Computed values

Ti7TaC8 (space group Fm-3m) by r2SCAN -> width of the photon-energy interval showing hyperbolic behaviour 0.00 eV, chroma √(a*² + b*²) 2, CIE 1976 lightness (L*) 73, colour coordinate a* 2, b* color value (+ yellow, − blue) -2, minimum plasma energy over polarizations 4.50 eV